First-principles data

| formula | case | functional | remark | result |
|---|---|---|---|---|
| amorphous InGaZnO4 of low density (5.24 g/cm³) | O atom (bonded to 1 Ga and 2 Zn; 3.31 Å from the defect) at an O vacancy (charge +2; the missing O was bonded to 1 In and 2 Zn; nearest metals Zn at 2.2 Å, In at 2.4 Å, Zn at 3.0 Å, Ga at 3.1 Å and Ga at 3.2 Å) | LAK on r2SCAN geometries | such values missed their lab check; a learned potential made the glass | nuclear quadrupole coupling constant C_Q of ¹⁷O 5.05 MHz |
| amorphous In-Ga-Zn oxide (In:Ga:Zn = 3:1:1) | O atom (bonded to 3 In and 1 Ga at 1.88 to 2.47 Å), defect-free, quenched sample 1 | r²SCAN | such values missed their lab check; a learned potential made the glass | nuclear quadrupole coupling constant C_Q of ¹⁷O 3.13 MHz; EFG tensor asymmetry 0.40 |